formula  space group  case  method  remark  highest zone-center phonon [cm-1]
Br2 O2 Sr2 Zn1  C2/m  fixed Sr$_{2}$ZnO$_{2}$I$_{2}$ cell  DFT (PBEsol)  without LO-TO splitting  657
Ag1 Lu3 O6  P$\bar{1}$  -  HSE12  without LO-TO splitting  649
Cu1 Ni2 Pb1  I4/mmm  -  DFT (PBEsol)  without LO-TO splitting  218
Cr1 Ir3  Pm$\bar{3}$m  +0.75% isotropic strain within the (110) plane  DFT (PBEsol)  without LO-TO splitting  187